First-principles data

## AuNaK₆Se₃ (space group P6₃mc, No. 186)
a learned potential, quasi-harmonic to first order, on a structure that the potential relaxed and DFT didn't results
α_L (directional avg., 300 K, ML potential): 28.6 ppm/°C
MLIP-predicted mode-averaged Gruneisen parameter at T = 300 K: 1.14
MLIP-predicted isochoric thermal pressure coefficient at 300 K: 1.44 MPa/K
linear thermal expansion coefficient along the a axis at 300 K from a machine-learning potential: 20.8 ppm/°C
α_b (300 K, MLIP): 20.8 ppm/°C
α_c (300 K, MLIP): 44.3 ppm/°C